First-principles data

| Compound | Space group | Case | Functional | Remark | Anisotropic ¹⁸³W hyperfine coupling constant b (A∥ = a + 2b) [MHz] |
|---|---|---|---|---|---|
| ordered Hf0.5Zr0.5O2 | #7 | tungsten–silicon complex (W_Hf–Si_Hf), polar orthorhombic phase, Hf and Zr in alternate (001) planes, charge 0, spin 1, about C1 symmetry, nucleus: W with 7 O at 1.97 to 2.37 Å, part of the defect and with the most spin | DD-PBE0 on HSE06 geometries | transition-metal guests' couplings missed their lab check; the orbital term is left out, and may be large; the isotropic part lacks core polarization | 10.6 |